First-principles data

When Sc(CH3NCH2)(N(CH3)2)2* on Al/Sc-terminated Al3Sc(111) is calculated with rev-vdW-DF2, the shortest Sc–Al bond length between adsorbate and surface is 2.86 Å, the shortest bond from adsorbate Sc to surface Sc is 3.23 Å, the shortest C–Al bond length between adsorbate and surface is 2.14 Å, the shortest C–Sc bond length between adsorbate and surface is 2.35 Å, the shortest H–Sc bond length between adsorbate and surface is 2.17 Å and the shortest N–Al bond length between adsorbate and surface is 2.03 Å.